Calculated properties

tetragonal Lu₂Au₂Sn (P4₂/mnm, tetragonal)
functional: r2SCAN
Fermi-level DOS including spin-orbit effects: 0.26 per eV per atom

tetragonal Co₂Pd₉Au (P4/mmm, tetragonal)
functional: r2SCAN
Fermi-level DOS including spin-orbit effects: 0.92 per eV per atom

monoclinic Ca₆Pd₂AuN (P2₁/c, monoclinic)
functional: r2SCAN
Fermi-level DOS including spin-orbit effects: 0.42 per eV per atom

cubic Ba₂BiRhO₆ (Fm-3m, cubic)
functional: r2SCAN
Fermi-level DOS including spin-orbit effects: 0.50 per eV per atom